Within scalar-relativistic r²SCAN, an isolated pair of neutral Sb and La atoms (lowest electronic state found, the interaction energy over the bare nuclei's repulsion) (remark: not checked against measurements) is found to have a ratio of the interatomic potential to the unscreened nuclear Coulomb repulsion at 0.35 Å of 0.0857, a ratio of the interatomic potential to the unscreened nuclear Coulomb repulsion at 0.4 Å of 0.0682, a ratio of the interatomic potential to the unscreened nuclear Coulomb repulsion at 0.45 Å of 0.0549, a ratio of the interatomic potential to the unscreened nuclear Coulomb repulsion at 0.5 Å of 0.0446, a ratio of the interatomic potential to the unscreened nuclear Coulomb repulsion at 0.6 Å of 0.0293 and a ratio of the interatomic potential to the unscreened nuclear Coulomb repulsion at 0.7 Å of 0.0205.